{"formula": "La3 Ni2 Pd1 Sn3", "sg": "P-62m", "xc": "r2SCAN", "n(La 5d) per atom summed over filled states": 2.3, "barycentre of the filled part of the La 5d band referenced to the Fermi energy [eV]": -2.38, "n(La 4f) per atom summed over filled states": 0.2, "barycentre of the filled part of the La 4f band referenced to the Fermi energy [eV]": -1.65, "n(Ni 3d) per atom summed over filled states": 8.9, "barycentre of the filled part of the Ni 3d band referenced to the Fermi energy [eV]": -1.79}